Simulation summary

We ran r²SCAN on Ag1 Ti1 [#164] and found that its bulk modulus K is 101 GPa.
When Co4 Hf3 Si4 [#71] is calculated with r²SCAN, the bulk modulus K is 188 GPa.
When Bi1 Ga1 O8 Sn2 [#71] is calculated with r²SCAN, the bulk modulus K is 189 GPa.
We ran r²SCAN+rVV10 on O3 Te1 Zr2 [#29] and found that its bulk modulus K is 73 GPa.
When Mo2 O11 V2 [#31] is calculated with r²SCAN, the bulk modulus K is 85 GPa.
When Hf4 Mo1 Te4 [#87] is calculated with r²SCAN, the bulk modulus K is 72 GPa.
In experiments on SnS2 (P-3m1), the bulk modulus is 27.9 GPa. When tin disulfide [#122] is calculated with r²SCAN+rVV10, the bulk modulus K is 19 GPa.
When Al1 Cu7 Ge3 Mn4 Pb1 Se16 [#1] is calculated with r²SCAN, the bulk modulus K is 57 GPa.
When Co2 O4 Sr1 [#62] is calculated with r²SCAN, the bulk modulus K is 195 GPa.
We ran r²SCAN+rVV10 on Al1 In3 S8 Tl4 [#125] and found that its bulk modulus K is 36 GPa.
When Al1 Fe4 Sb2 Ta3 [#44] is calculated with r²SCAN, the bulk modulus K is 198 GPa.
We ran GGA-PBEsol on Rh1 Ru1 Sc1 Te2 Zr1 [#160] and found that its bulk modulus K is 139 GPa.
We ran r²SCAN on Co3 Ni2 Pt1 [#5] and found that its bulk modulus K is 223 GPa.
We ran r²SCAN on Li1 N2 W1 [#194] and found that its bulk modulus K is 180 GPa.
We ran r²SCAN on B2 O2 Rb1 Sc2 [#164] and found that its bulk modulus K is 132 GPa.
We ran r²SCAN+U on VAs2O5 [C2/c] and found that its bulk modulus K is 24 GPa.